Computed values

crystal & symmetry & system & functional & remark & result \\
\hline
Sc$_2$CaS$_4$ & P2/m & temperature: 300, grain: 20 & Boltzmann equation in PET-MAD, on a structure that the potential relaxed and DFT didn't & - & directionally averaged lattice contribution to the thermal conductivity at 300 K (MLFF + BTE) 6.75 W/(m K); largest eigenvalue of the κ$_l$ tensor at 300 K (MLIP + BTE) 8.63 W/(m K); smallest eigenvalue of κ$_{lat}$ (ML potential, phonon BTE, T = 300 K) 4.27 W/(m K); MLIP-based Boltzmann-transport lattice thermal conductivity anisotropy (highest/lowest direction) at 300 K 2.02; Tr(κ$_L$)/3 of the isotope-pure crystal at 300 K from the phonon Boltzmann equation with an ML interatomic potential 6.82 W/(m K); mode-averaged relative phonon linewidth ⟨Γ/ω⟩ (MLFF + BTE, 300 K) 1.11 % \\
In$_6$AuSr & P4/mmm & - & DFT-r2SCAN & - & heat of formation -0.36 eV atom⁻¹ \\
ZnCuO$_2$ & C2 & - & r2SCAN+U & - & magnetic moment per atom 0.00 μ_B/atom \\
Ga$_8$Cu$_2$Ca & I4/mmm & (001)-oriented surface & DFT-r2SCAN & - & E$_{surf}$ 0.93 J/m2 \\
Sn$_{20}$Au$_3$Ba$_4$ & R3m & - & DFT-r2SCAN & - & heat of formation -0.35 eV atom⁻¹ \\
Sb$_3$Te & R$\bar{3}$m & - & DFT-r2SCAN & - & heat of formation 0.03 eV atom⁻¹ \\
HfCu3 & Fm-3m & - & DFT-r2SCAN & - & mean atomic volume 13.9 A^3/atom \\
Cu2Zn2Ga & P-3m1 & - & DFT-r2SCAN & - & magnetic moment per atom 0.00 μ_B/atom \\
InAuNb$_9$ & R3m & - & DFT-PBEsol & - & mean atomic volume 17.7 A^3/atom \\
Hg$_2$MgCs$_2$Te$_4$ & I222 & - & DFT-HSE06 & - & calculated E$_g$^dir 2.00 eV; calculated E$_{gap}$ with SO coupling 1.77 eV \\
alpha-MnSe & Fm$\bar{3}$m & - & r2SCAN+U & - & G-modulus 41 GPa; elastic modulus 103 GPa \\
Ag$_2$LiSb & Fm$\bar{3}$m & - & DFT-r2SCAN & - & heat of formation -0.20 eV atom⁻¹ \\
KUS3 & P63/mmc & - & DFT-r2SCAN & - & heat of formation -1.60 eV atom⁻¹ \\
MgSe2O5 & Pbcn & - & r2SCAN+rVV10 & - & density 4.14 g/cm^3; energy relative to competing phases -36 meV per atom; cohesive energy 4.15 eV atom⁻¹ \\
FeCoB2 & Pmn21 & double counting: fixed, bands: r2scan, kelvin: 600 & r2SCAN+DMFT at 600 K with a fixed double counting, paramagnetic, with an assumed rate for phonons & - & ρ(T = 600 K) calculated within DMFT 153 μΩ-cm \\
Be$_4$Sb$_2$SiTe$_3$ & I$\bar{4}$m2 & - & DFT-r2SCAN & - & density 4.89 g/cm^3; energy relative to competing phases 25 meV per atom; cohesive energy 3.43 eV atom⁻¹ \\
Zr$_3$B$_2$N$_2$ & P$\bar{6}$m2 & - & DFT-r2SCAN & - & G-modulus 175 GPa; elastic modulus 427 GPa \\
AlCa$_3$Sb$_3$ & Pnma & - & r2SCAN+rVV10 & - & magnetic moment per atom 0.00 μ_B/atom \\
TaSc$_2$CsO$_6$ & R$\bar{3}$ & - & DFT-r2SCAN & - & magnetic moment per atom 0.00 μ_B/atom \\
NH4In4IBr4 & Cm & - & r2SCAN+rVV10 & - & G-modulus 6 GPa; elastic modulus 15 GPa \\
Zn$_4$Ca$_3$ON$_4$ & R$\bar{3}$m & - & DFT-r2SCAN & - & bulk modulus B 131 GPa \\
Zn(OH)$_2$·H$_2$O & P31c & - & DFT-r2SCAN & - & maximum thickness-extensional electromechanical coupling k_t² 11.7 %; piezoelectric charge coefficient d$_{33}$ along the direction of its maximum 10.3 pC/N; maximum longitudinal piezoelectric stress coefficient 0.49 C m⁻²; largest thin-film transverse piezoelectric coefficient e31,f 0.06 C m⁻²; maximum longitudinal piezoelectric voltage coefficient 260.2 mV m/N; maximum piezoelectric energy-harvesting FOM (e$_{31}$,f)²/(ε_0ε_r) 0.1 GPa \\
Pd$_3$CaO$_6$ & Cmmm & (021)-oriented surface & DFT-r2SCAN & - & E$_{surf}$ 1.11 J/m2 \\
Fe$_2$SrO$_4$ & P2$_1$ & temperature: 300 & Boltzmann equation in the hybrid HSE06 & without scattering by spins & mean phonon thermal conductivity at 300 K from Boltzmann transport with the HSE06 hybrid functional 1.64 W/(m K); lattice thermal conductivity along the least conductive direction at 300 K (BTE, HSE06) 1.42 W/(m K); κ$_L$,max/κ$_L$,min at 300 K (HSE06, BTE) 1.32 \\